Formula	Functional	Result
a Σ3 twist (110) grain boundary in Cu, second form, with S in hole 3 and its tight atom taken out	r2SCAN (VASP, on a learned potential's structure, grain ang: 13, mesh ang: 42, relaxed ang: 8)	GB segregation energy E_seg per defect -0.9 eV
Si migration along O-Si⁴⁺-O at the Si(001)/SiO2 interface (model A, around site 1, Si-O-Si angles 118° and 132°)	r2SCAN (VASP, on a learned potential's structure, repeats: 2x2x1)	formation energy with the atom's chemical potential taken in crystalline Si 4.79 eV
Σ = 27 (115) CSL boundary in Cu with the compact atomic site left vacant in a 2-fold simulation cell	r2SCAN (CP2K, on a learned potential's structure, mesh ang: 28, transmission mesh ang: 130)	specific resistance 0.124 fΩ m²
substitutional As on Si site 1 of plane 2, with 4 Si nearest neighbors, in sample 2 of an amorphous Co0.50Si0.50 contact to Si	DFT-r2SCAN	ΔV (doped − undoped) 1.99 Å3; residual energy (dopant removed) 0.00011 eV; magnitude of the irreversible volume change left after dopant removal 0.00034 Å3
S_Ge at the a-Ti0.33(Si,Ge)0.67/Si0.5Ge0.5 contact (plane 4, site 3, 1 Ge + 3 Si neighbours, sample 4)	DFT-r2SCAN	ΔV (doped − undoped) 1.34 Å3; residual energy (dopant removed) 0.00068 eV; magnitude of the irreversible volume change left after dopant removal 0.085 Å3
adsorbed oxygen on a single-layer Al skin on Ir(111) (slab strained by +4%)	the mean of r2SCAN and BEEF-vdW	E_ad of O at 1/4 ML coverage -4.92 eV; oxygen adsorption energy for the coverage step from 1/4 to 1/2 ML -4.98 eV; differential O adsorption energy from 1/2 to 1 ML -5.36 eV; ΔΦ at 1/4 ML 0.09 eV; perpendicular O vibrational frequency at 1/4 ML 465 1/cm; ΔE_swap of the top two layers with O adsorbed 0.99 eV per atom
B hopping along Si³⁺-Si³⁺-O at a Si(001)/SiO2 interface, model B (entry 2: Si-Si 2.26 Å, Si-O-Si 125°) with charge +1	DFT-HSE06	defect formation energy E_form (atom referenced to its energy in c-Si, reference host in the same charge state) 3.03 eV; energy change ΔE of the diffusion jump -2.98 eV; energy barrier for the hop 1.34 eV
Si(001)/SiO2 interface model A, Si migration path CH2-Si(4+)-O (one O replaced by CH2, around #7, Si-O-Si 131 and 134 deg)	HSE06 (VASP, on a learned potential's structure)	energy barrier for the hop 1.02 eV